First-principles data

| Crystal | Space group | Method | Remark | Result |
|---|---|---|---|---|
| CuIr | P-6m2 | DFT (PBEsol) | - | mass per unit volume 16.32 g cm⁻³; mean nearest-neighbour distance 2.628 Å; a 2.653 Å; c-axis lattice parameter 4.270 Å; ⟨d_NN⟩ (Ir site, 12-fold coordination) 2.640 Å |
| ordered Ga0.5Al0.5As | R-3m | DFT (PBEsol) | - | mass per unit volume 5.528 g cm⁻³; mean nearest-neighbour distance 2.633 Å; a 3.734 Å; c-axis lattice parameter 18.40 Å; ⟨d_NN⟩ (As site, 6-fold coordination) 2.646 Å |
| TiCoBi | F-43m | PET-OMat-S+D3(BJ) (machine-learned potential) | - | G_VRH 65.67 GPa; Young's modulus (Voigt–Reuss–Hill average) 169.6 GPa; elastic tensor component C11 252.9 GPa; elastic tensor component C12 76.78 GPa; elastic tensor component C44 53.88 GPa; Poisson's ratio (Voigt–Reuss–Hill average) 0.291 |
| Cu3InGa2O6 | C2/m | SCAN | doubtful: it includes the strain energy of another functional's geometry | formation energy from the elements -1.46 eV atom⁻¹ |